Calculated properties

## α-cristobalite SiO2(101) with 4.9 single silanols per nm², band of the antisymmetric C-H stretch of CH3 bonded to Si (6 modes per cell) at the reacting site before the step O-SiMe3* + SiCl4 → O-SiCl3* + SiMe3Cl (earlier: SiMe3(NMe2) binds at O-H and loses NMe2 as HNMe2), 1.6 nm² cell
HSE06-D3(BJ) results
remark: not checked against measurements
integrated IR absorption intensity per cell, polarised along the surface normal: 12 km/mol

## clean rhodium (111) surface, ordered monolayer of the thiol C11H24S (R-SH → RS* + ½ H2, R = undecyl), 4.6 × 10¹⁴ molecules/cm², 2 per cell
BEEF-vdW on rev-vdW-DF2 geometries results
remark: not checked against measurements
ΔE_rxn per molecule (vs uncoated surface + gas, negative if favourable): -2.18 eV
substrate work function before coating: 5.36 eV

## amorphous oxide of In and Zn in the atomic ratio 1:2, interstitial H (charge -1; with two electrons trapped on metals)
r²SCAN results
remark: not checked against measurements; a learned potential made the glass; without the cell's charged background, about 0.2 eV higher per unit of positive charge; with the core hole its sign may differ; most sites may ionize in a larger cell; most sites include a lasting rearrangement of the glass; most sites are probably less stable than at charge +1
initial-state O 1s ⟨EB(with defect) − EB(without defect)⟩ over the same non-OH O atoms within 4 Å of the defect (average of 29 sites): -0.04 eV
O 1s core-level shift ΔEB in the initial-state approximation, averaged over O within 4 Å of the defect excluding hydroxyl groups and referenced to those atoms without the defect (lowest value among 29 sites): -0.27 eV
maximum over 29 defect sites of the mean initial-state O 1s core-level binding-energy shift of non-hydroxyl O atoms within 4 Å of the defect, relative to the same atoms without the defect: 0.13 eV

## rock-salt MgO, scandium–boron defect pair (Sc_Mg–B_Mg), charge +1, Cs symmetry, atom: the defect's B, with 3 O and 3 Mg as neighbours
r²SCAN results
maximum eigenvalue of the atom's 3×3 on-site Hessian block (all other atoms frozen): 19.3 eV/Å²
middle eigenvalue of the on-site force-constant matrix with all other atoms held fixed: 17.5 eV/Å²
on-site IFC (softest axis, other atoms fixed): 16.5 eV/Å²

## CH3OH* dissociation to CH3O* + H* on F/Ir(211) with 12.8 F atoms/nm², cell cross-section 1.09 nm^2
optB88-vdW//rev-vdW-DF2 results
remark: the same calculation in rev-vdW-DF2 missed its lab check on clean surfaces' barriers; the barrier may be far too high, as the path may not begin at the reactant's lowest pose; any barrier to entering the layer is left out
saddle-point energy with respect to the gaseous reactant: 0.20 eV

## detachment of the CCHCHCHCH ring from Ru(cyclo[CCHCHCHCH])(CH3)(CO)2* on Ru(0001), with the ring and Ru(CH3)(CO)2 both remaining adsorbed
harmonic transition-state theory on RPBE//rev-vdW-DF2 results
remark: a ligand is bound by another atom than usual
log10 of the reverse rate coefficient in s⁻¹ per surface site at 300 °C, for unit coverages of the reacting species: 9.5

## fluorinated monoclinic HfO2(001), with 7.6 bridging F per nm², Si atom (bonded to 3 H and Si; 2.1 Å above the adsorbate-free surface's top heavy atom) of intact adsorbed Si2H6, coverage 0.95 per nm²
PBEsol ΔSCF on r2SCAN+rVV10 geometries results
remark: not checked against measurements; one of several forms of this termination; the surface is metastable, as it has a lower form
chemical shift ΔEb of the silicon 2p3/2 binding energy relative to silicon bonded to 3 hydrogen atoms and to silicon in Si2H6 vapour: -0.38 eV

## ZrHfO4 (No. 7), strontium–carbon defect pair (Sr_Hf–C_O), polar orthorhombic phase, Hf and Zr in alternate (001) planes, charge -2, at a 4-fold site of O, C1 symmetry, local vibrational mode: the only one, an asymmetric Zr-C-Hf stretch
r²SCAN results
remark: its lab check passed, but had no case like this
Δω_harm (¹²C→¹³C at defect C): -29.3 cm⁻¹

## In-Ga-Zn oxide (amorphous, 2:3:1 metal atomic ratio), hydroxyl's O at interstitial H (charge +1)
r2SCAN with half a core hole results
remark: such values missed their lab check; a learned potential made the glass; some sites aren't minima in HSE06; some sites include a lasting rearrangement of the glass
ΔE_onset(O K-edge), defect minus pristine at the same atom, mean of 4 sites bonded to 2 Ga: 1.86 eV
O K-edge onset shift relative to the same atom without the defect, averaged over the 3 sites bonded to 2 In and 1 Zn: 1.96 eV
ΔE_onset(O K-edge), defect minus pristine at the same atom, mean of 6 sites bonded to 3 In: 2.22 eV
O K-edge onset shift relative to the same atom without the defect, averaged over the 9 sites bonded to 1 In and 1 Ga: 2.05 eV
O K-edge onset shift relative to the same atom without the defect, averaged over the 3 sites bonded to 1 In and 2 Ga: 2.15 eV
shift of the O K-edge absorption onset relative to the same atom without the defect, mean over the 4 sites bonded to 1 In, 1 Ga and 1 Zn: 2.08 eV

## amorphous oxide of In and Ga in the atomic ratio 3:1, O atom (bonded to 3 In and 1 Ga; 2.70 Å from the defect) at an O vacancy holding one H (charge -1; as H on metal; the missing O was bonded to 3 In and 1 Ga; nearest metals Ga at 1.7 Å, In at 1.9 Å, In at 2.4 Å, In at 2.5 Å and In at 3.6 Å)
r²SCAN results
remark: not checked against measurements; a learned potential made the glass; it may ionize in a larger cell; metals trap two of the electrons, and in HSE06 such forms are almost never as stable as charge +1; without the cell's charged background, about 0.2 eV higher per unit of positive charge; with the core hole its sign may differ
initial-state chemical shift of the O 1s binding energy from its mean in the defect-free film: 0.17 eV
initial-state O 1s core-level shift (CLS) from the same atom's binding energy in the pristine structure: -0.03 eV

## zinc-blende SiC, silicon-site iron (Fe_Si), 3C polytype, charge +2, spin 1, about Td symmetry, nucleus: Si with 4 C at 1.88 to 1.90 Å, 6.17 Å from the atom with the most spin, mean of 12 alike
PBEsol on HSE06 geometries results
remark: may be spin-contaminated; the isotropic part lacks core polarization
isotropic hyperfine constant a(²⁹Si): -0.44 MHz
anisotropic part b of the silicon-29 hyperfine interaction (where A∥ = a + 2b): -0.14 MHz

## transition state for H diffusion into Si/Ti-terminated TiSi(210), axes b < c < a, the most weakly bound atom of an adsorbed layer of 10.3 H atoms/nm² (10 per cell), with the others left on the surface, between its most stable site on the surface and that up to 2.15 Å deep
rev-vdW-DF2 results
remark: the saddle leads to a state with another adatom moved
H height above the topmost atoms of the clean surface: -0.41 Å
distance from the hydrogen atom to its nearest silicon neighbor: 1.63 Å
distance from the hydrogen atom to its nearest titanium neighbor: 1.81 Å
distance from H to its nearest H neighbor in the adlayer: 2.31 Å
net Bader charge of H: -0.75 e

## B3-type AlN with cation-site occupancies of 4.17% Zn and 4.17% Ge, unstressed, disorder represented by a single Al44Zn2Ge2N48 quasirandom cell
PBEsol results
remark: not checked against measurements
ΔE relative to wurtzite: 46.4 meV per formula unit

## H-decorated N dangling bond with two Si neighbours near the interface of Si3N4 on the polar surfaces of GaN, amorphous Si3N4 on GaN(000-1) (N face), interface no. 2, 2.5 Å from the interface into the Si3N4
r²SCAN results
remark: one site in one model; this method missed its lab check
N–H interatomic distance, q = 0: 1.020 Å
ν̃_harm(N-H), charge state 0: 3336 cm⁻¹
anharmonically corrected N-H stretching frequency, q = 0: 3126 cm⁻¹
harmonic N–D stretching frequency, charge state 0: 2437 cm⁻¹
anharmonic N-D stretch wavenumber at charge state 0: 2326 cm⁻¹

## bare (110) face of InP, Ti atom (in C6H18N3Ti; bonded to 3 N, and to P of the surface) of the adsorbed product of the step Ti(NMe2)4 → Ti(NMe2)3* + NMe2*, surface concentration Γ = 0.68 nm⁻²
PBEsol ΔSCF on r2SCAN+rVV10 geometries results
remark: not checked against measurements; the product may have lower forms; less sure, as electrons probably drifted into a level that the hole pulls down; less sure for a transition metal in a compound
core-level Ti 2p3/2 binding-energy shift (relative to Ti bonded to 4 N in gaseous Ti(NMe2)4): 0.21 eV

## Ge (Fd-3m) with Cd on 3.12% of the Ge sites (1.4×10²¹ cm⁻³), periodic array of neutral dopants, at the undoped r2SCAN lattice, no spin-orbit coupling, conduction band edge taken at L
r²SCAN results
remark: the same calculation in HSE06 missed its lab check; the band edge that is followed isn't the host's outermost in this method
calculated Δ(EC − EV) on doping for the host-like band edges: -0.277 eV

## reaction Ni(tmeda)Cl* + AlH3Cl* → NiH(tmeda)Cl* + AlH2Cl* on Al-terminated NiAl(100), tmeda: tetramethylethylenediamine
RPBE//rev-vdW-DF2 results
remark: this method puts whole depositions too far uphill
ΔE of reaction with adsorbates at infinite separation: -0.08 eV

## polar orthorhombic (Pca21) Hf0.5Zr0.5O2 with Zn on 3.12% of the cation sites and compensating vacancies on 1.56% of the O sites, (111) film at +2% biaxial strain, one quasi-random Zr16Hf15ZnO63 cell
HSE06 on r2SCAN+rVV10 geometries results
remark: not checked against measurements
calculated Eg (counting any defect levels): 5.12 eV

## CH3CH2OH* dissociation to CH3CHOH* + H* on I/Mo(110) with 5.3 I atoms/nm², cell cross-section 1.12 nm^2
optB88-vdW//rev-vdW-DF2 results
remark: not checked against measurements; the layer rearranges into a higher form than its reference, and a lower one may exist
ΔE of reaction with adsorbates at infinite separation: 0.46 eV

## interstitial O near the interface of amorphous Al2O3 on amorphous SiO2, 0.7 Å into the amorphous SiO2 from interface 2, bonded to 1 Al + 1 Si at charge +1, bonded to 1 Al + 1 Si at charge -2
HSE06 results
remark: one site in one model; the defect moves or rebonds away from this site; its depth differs with its charge; this method missed its lab check
U_eff (q = 0): 1.55 eV
U_eff (q = -1): 0.27 eV

## the gas-phase dissociative electron attachment e⁻ + V(O)Et3 → VEt3 + O⁻
ωB97M-V//ωB97X-D3(BJ) results
remark: not checked against measurements
thermochemical threshold at 0 K: 4.74 eV

## amorphous HfO2 on amorphous Al2O3, Al atom (bonded to 3 O at 1.76 to 1.80 Å and 1 Al at 2.72 Å; 1.6 Å from the defect's centre; 3.1 Å into the amorphous Al2O3 from the interface) at an O vacancy (charge 0; 3.1 Å into the amorphous Al2O3 from the interface) in a stack
r2SCAN ΔSCF on HSE06 geometries results
remark: atoms' shifts narrowly missed their lab check; one small model of the interface; the frozen core made Al's shifts 12% off in test molecules
Al 2p core-level shift (CLS) referenced to the same atom in the defect-free cell: -0.55 eV

## Pd at the coincidence interface of Ru(0001) with Al-terminated α-Al2O3(0001), most energetically favourable site, 1 impurity atom per 0.76 nm², cell matching 3:1, misorientation 30°, strain on Al2O3 -1.6%/-1.6%
r²SCAN results
remark: an idealized interface, with no sites tried inside the Al2O3
minimum Pd-O distance from the solute: 2.37 Å
minimum Pd-Al distance from the solute: 2.49 Å
minimum Pd-Ru distance from the solute: 2.65 Å
palladium solute atomic volume from Voronoi analysis: 13.9 Å^3

## wurtzite AlN (P63mc), Y on Al's site next to interstitial N, charge +2, spin 1/2, about C1 symmetry, nucleus: N with 1 N at 1.19 Å, 1 Al at 1.88 Å and 1 Y at 2.35 Å, part of the defect and with the most spin
r2SCAN on HSE06 geometries results
¹⁴N nuclear quadrupole coupling constant: 4.23 MHz
integrated spin magnetization in the atom's Voronoi volume: 0.520 electrons

## aqueous conversion of [Zr(C6H5O)(OH)(H2O)6]²⁺ (dodecahedral, singlet, ligand bound by 1 phenolic O) to [Zr(C6H5O)(OH)(H2O)4]²⁺ (octahedral, singlet, ligand bound by 1 phenolic O), balanced by liquid water; ligand, in any protonation state: phenolate
ωB97M-V/SMD//B3LYP-D4 with 12 explicit outer waters and a learned potential's vibrations results
remark: not checked against measurements; unsure by about 10 kJ/mol
standard Gibbs energy difference (products − reactants) at 25 °C: 20.0 kJ mol⁻¹

## SiO2/Si3N4 stack, O atom (bonded to 1 Si at 1.64 Å and 1 As at 1.83 Å with an angle of 110°; bonded to the added As; 0.9 Å into the amorphous Si3N4 from the interface) at a Si dangling bond (backed by two N and one O) with As in place of the Si (charge -1; spin moment 1 μB; 0.1 Å into the amorphous Si3N4 from the interface) in a stack
PBEsol ΔSCF on HSE06 geometries results
remark: atoms' shifts narrowly missed their lab check; one small model of the interface
initial-state contribution to the O 1s core-level shift relative to the same atom without the defect: -0.88 eV
final-state (screening) contribution to the O 1s binding energy shift relative to the same atom in the defect-free structure: -0.61 eV

## AlMo3 (No. 223), Cr3Si prototype, [110] tensile loading, all other stresses zero
r²SCAN results
true stress σ at a tensile strain of 1%: 3.02 GPa
true stress σ at a tensile strain of 2.5%: 7.25 GPa
true stress σ at a tensile strain of 5%: 13.5 GPa
true stress σ at a tensile strain of 7.5%: 18.8 GPa
true stress σ at a tensile strain of 10%: 23.1 GPa
true stress σ at a tensile strain of 12.5%: 26.4 GPa

## Ga on As's site near the interface of pseudomorphic In0.5Ga0.5As on InP(001), 1.0 Å into the In0.5Ga0.5As from interface 1, at a site bonded to 1 Ga + 3 In
r²SCAN results
remark: one site in one model; one charge is only metastable; not converged with the cell's size; the same calculation in HSE06 missed its lab check
Et − Ev (+1/0), In0.5Ga0.5As: -0.21 eV
Et − Ev (0/-1), In0.5Ga0.5As: 0.25 eV

## RhSi (No. 62), silicon-site gold (Au_Si)
PBEsol on r2SCAN geometries results
remark: not checked against measurements
Au impurity formation energy, referenced to bulk Au and bulk Si: 3.37 eV

## the aqueous cleavage of the Si-N bond of Si(OH)2F-NHSiH3 (a cluster model of silicon nitride) by HF with H3PO4, 3 further explicit waters, etchant at 1 mol/L, its parts already together, associative path
PBE0-D3(BJ)/SMD//B3LYP-D4 results
remark: this method missed its lab check; ωB97M-V's Si-N barriers are far below those from measured etch rates
largest free energy barrier at 25 °C measured from the reactants or any preceding minimum: 48.9 kJ mol⁻¹
log₁₀(k_TST/s⁻¹) per bond (25 °C, [preassociated etchant] = 1 M): 4.2

## In-Ga-Zn oxide (amorphous, 2:1:2 metal atomic ratio), O atom (bonded to 2 In and 1 Zn; 3.92 Å from the defect) at interstitial H (charge +1; as a hydroxyl; nearest metals Zn at 2.4 Å, Zn at 2.4 Å, In at 2.5 Å, In at 2.6 Å and Ga at 2.7 Å)
HSE06 on r2SCAN geometries results
remark: such values missed their lab check; a learned potential made the glass
¹⁷O quadrupole coupling C_Q (eQV_zz/h): 5.04 MHz

## aqueous cleavage of the Si-N bond of Si(OSi(OH)3)(OH)2-NHSiH3 (a cluster model of nitride with silica on it) by water (helped by NH3), 3 added explicit waters, c(etchant) = 1 mol/L, along the associative path
PBE0-D3(BJ)/SMD//B3LYP-D4 results
remark: this method missed its lab check; in ωB97M-V/SMD it lies below a neighboring minimum, so is no barrier from that side
Gibbs energy ΔG of the Si–N bond-breaking transition state TS3 at 25 °C referenced to infinitely separated reactants: 18.4 kJ mol⁻¹